Formula	Symmetry	Case	Functional	Result
Ge3Si2	Imm2	neutral Ge vacancy (site 3 of 6), 30-atom cell, Ge-rich	DFT (PBEsol)	formation energy 2.96 eV
Pb2Sn4CdHgTe8	Fmmm	-	DFT (r2SCAN)	mean distance from Cd to its 6 nearest neighbours 3.073 Å